Simulation summary

With DFT (r2SCAN), we obtain for the 197Au Mössbauer spectrum of LaAu2ZnGa2 (P-3m1) a nuclear quadrupole splitting of Au of 0.77 mm/s, a V$_{zz}$ at the Au nucleus of 7.21 ×10²¹ V/m² and an EFG asymmetry parameter η at the Au site of 0.00.
Calculations on Au-197 Mossbauer data on Cu$_3$AuGe (Cmcm) with DFT (r2SCAN) yield a nuclear quadrupole splitting of Au of 1.08 mm/s, a V$_{zz}$ at the Au nucleus of 9.00 ×10²¹ V/m² and an EFG asymmetry parameter η at the Au site of 0.92.
With r2SCAN+rVV10, we obtain for Au-197 Mossbauer data on AuInSb$_2$ (P2/m) a nuclear quadrupole splitting of Au of 2.65 mm/s, a V$_{zz}$ at the Au nucleus of 24.2 ×10²¹ V/m² and an EFG asymmetry parameter η at the Au site of 0.44.
Calculations on Ir-193 Mossbauer data on SrIrSb$_2$ (Cmcm) with r2SCAN+rVV10 yield a nuclear quadrupole splitting of Ir of -1.31 mm/s, a V$_{zz}$ at the Ir nucleus of -8.44 ×10²¹ V/m² and an EFG asymmetry parameter η at the Ir site of 0.17.